| Crystal | Space group | Case | expt. | Method | Remark | Result |
|---|---|---|---|---|---|---|
| orthorhombic aluminum antimonate | Cmmm, no. 65 | absolute temperature 600 K | - | r2SCAN meta-GGA | - | a-axis lattice thermal conductivity 19 W m-1 K-1; lattice thermal conductivity along the b axis 12 W m-1 K-1; lattice thermal conductivity along the c axis 24 W m-1 K-1 |
| hexagonal Mg2Sn3O8 | P6_3mc, no. 186 | - | - | r2SCAN meta-GGA | - | √⟨u²⟩ per Cartesian component for Mg at 298 K 0.078 Å; √⟨u²⟩ per Cartesian component for Sn at 298 K 0.063 Å; √⟨u²⟩ per Cartesian component for O at 298 K 0.077 Å |
| Ho2O2(CN2) | P-3m1 | - | - | r2SCAN meta-GGA | - | high-frequency relative permittivity 3.82; ε_ion 6.95; refraction index 1.95; Δn 0.291; reflectivity below the band gap 0.104; high-frequency polarizability α_∞ 11.0 Å³ per formula unit |
| monoclinic silica | Cc, no. 9 | - | density = 2.26 g/cm³ (low tridymite (monoclinic)); SiO2 (amorphous, silica glass): cohesive energy = 6.42 eV per atom (mean atomisation enthalpy) | r2SCAN meta-GGA | - | energy above the ground-state hull 8 meV atom⁻¹; energy of cohesion 6.46 eV atom⁻¹; ρ_calc 2.22 g cm⁻³ |
| NaCl-type terbium phosphide | - | holes | - | r²SCAN with spin–orbit coupling | The undoped crystal's own electrons and holes change the coefficient by 10 μV/K or more up to 10²⁰ per cm³ at 300 K, up to 10²¹ at 600 K and up to 10²¹ at 900 K, and the second set's often at heavier doping and lower temperature too. Those values, of which some even have their sign reversed, hang on the overlap, and on giving electrons and holes the same relaxation time. r2SCAN can close a real gap. In the DFT code and without spin-orbit coupling, HSE06 gives these bands no gap | S at carrier concentration 1e+18 cm⁻³ and T = 900 K -12 uV/K; S at carrier concentration 1e+19 cm⁻³ and T = 900 K -11 uV/K; S at carrier concentration 1e+20 cm⁻³ and T = 900 K -7 uV/K; S at carrier concentration 1e+21 cm⁻³ and T = 900 K 33 uV/K |
| tetragonal CuGa3As2Te2 | P-4m2, no. 115 | - | - | r2SCAN meta-GGA | - | average static dielectric constant 14.0; mean polar phonon frequency 30 meV; mean phonon frequency 20 meV |
| orthorhombic BaGd2S4 | Pnma, no. 62 | - | - | r²SCAN+rVV10 | - | rms displacement of S along the a axis at 298 K 0.096 Å; rms displacement of S along the b axis at 298 K 0.087 Å; rms displacement of S along c at 298 K 0.094 Å |
| Mo2SeS3 | P3m1 | - | - | r²SCAN and r²SCAN+rVV10 | - | low-frequency dielectric constant 12.3 |
| double perovskite Cs2NaScF6 | - | holes | - | HSE06 with spin–orbit coupling | The holes are so heavy that they may hop rather than move in bands, which the calculation assumes | S at carrier concentration 1e+18 cm⁻³ and T = 300 K 796 uV/K; S at carrier concentration 1e+19 cm⁻³ and T = 300 K 598 uV/K; S at carrier concentration 1e+20 cm⁻³ and T = 300 K 399 uV/K; S at carrier concentration 1e+21 cm⁻³ and T = 300 K 201 uV/K |
| orthorhombic Sr2Sn | Pnma, no. 62 | absolute temperature 300 K | - | r2SCAN meta-GGA | - | a-axis lattice thermal conductivity 1.0 W m-1 K-1; lattice thermal conductivity along the b axis 1.1 W m-1 K-1; lattice thermal conductivity along the c axis 1.1 W m-1 K-1 |
| Heusler YPd2Sn | - | - | - | r2SCAN meta-GGA | without LO-TO splitting | highest-frequency Γ mode without LO–TO splitting 171 cm⁻¹ |
| CsSmCdSe3 | Cmcm | at 300 K | - | r²SCAN+rVV10 | - | third- to second-order force ratio F_3/F_2 in percent at classical thermal displacements 21; Γ_4ph as a percentage of Γ_total for heat-carrying phonons 16; coherence contribution to lattice thermal conductivity in percent 7 |
| BaAgScSe2S | Cmcm | - | - | r²SCAN with spin–orbit coupling | - | intrinsic thermopower at 600 K 99 uV/K; intrinsic thermopower at 900 K 37 uV/K |
| Ni3P2Se8 | P-3m1 | at 600 K | - | r²SCAN+rVV10 | - | heat-carrier mean free path (median) 14 nm; thermal-conductivity-weighted median phonon group velocity 1.6 km/s; τ_median of heat-conducting phonons 8.5 ps |
| monoclinic TlCu2O2(SeO4)2 | C2/m, no. 12 | - | - | r2SCAN meta-GGA | has imaginary modes; may be too low, without LO-TO splitting | phonon cutoff frequency 949 cm⁻¹ |
| monoclinic BaZr(AsO4)2 | C2/m, no. 12 | n-type carriers | - | HSE06 with spin–orbit coupling | - | peak thermoelectric power factor per relaxation time at 300 K 7.5 ×10¹⁰ W/(m K² s); peak thermoelectric power factor per relaxation time at 600 K 14 ×10¹⁰ W/(m K² s); peak thermoelectric power factor per relaxation time at 900 K 20 ×10¹⁰ W/(m K² s) |
| cubic TiMnIrSn | F-43m, no. 216 | absolute temperature 300 K | - | r2SCAN meta-GGA | - | lattice thermal conductivity 3.6 W m-1 K-1; phonon thermal conductivity of the isotopically pure crystal 3.6 W m-1 K-1; lattice thermal conductivity of a polycrystal with 100 nm grains 2.5 W m-1 K-1; thermal diffusivity of the lattice 1.5 mm²/s; volumetric heat capacity at constant volume 2.48 MJ/(m³ K); mode-heat-capacity-weighted average anharmonic linewidth as a percentage of frequency 2.9 |
| rhombohedral B4C | R-3m | at 300 K | thermal conductivity = 30 W/(m K), thermal conductivity = 28.8 W/(m K) (ceramic, 298 K) | r2SCAN meta-GGA | - | a-axis lattice thermal conductivity 170 W m-1 K-1; lattice thermal conductivity along the b axis 170 W m-1 K-1; lattice thermal conductivity along the c axis 180 W m-1 K-1 |
| hexagonal Zr3Rh2PdZn3 | P-62m, no. 189 | - | - | r2SCAN meta-GGA | - | energy of the highest-frequency phonon mode 29 meV |
| orthorhombic SrCa3Te4 | Cmmm, no. 65 | n-type carriers | - | r²SCAN with spin–orbit coupling | - | S at carrier concentration 1e+18 cm⁻³ and T = 600 K -577 uV/K; S at carrier concentration 1e+19 cm⁻³ and T = 600 K -380 uV/K; S at carrier concentration 1e+20 cm⁻³ and T = 600 K -191 uV/K; S at carrier concentration 1e+21 cm⁻³ and T = 600 K -59 uV/K |
| andalusite (Al2SiO5) | - | - | - | r2SCAN meta-GGA | - | temperature coefficient of the valence band edge at 300 K (fixed lattice) 0.44 meV/K; zero-point shift ΔE_VBM without lattice expansion 555 meV; electron–phonon renormalisation of the valence band maximum at 300 K with fixed lattice parameters 608 meV |
| low-temperature germanium disulfide | Fdd2, no. 43 | - | - | r2SCAN meta-GGA | - | powder SHG coefficient 10.3 pm/V; d_max for E(2ω) ∥ E(ω) 17.5 pm/V; Miller δ 0.182 pm/V |
| orthorhombic SrAl4S7 | Pmn2_1, no. 31 | - | - | r2SCAN meta-GGA | signs depend on the cell's orientation | r33^ion 2.64 pm/V; r23^ion 2.30 pm/V; r13^ion 1.38 pm/V; r51^ion 0.76 pm/V; r42^ion 0.04 pm/V |
| orthorhombic MgZn2S3 | Imm2, no. 44 | - | - | r2SCAN meta-GGA | - | average self-force constant of Mg 119 N/m; average self-force constant of Zn 108 N/m; average self-force constant of S 146 N/m |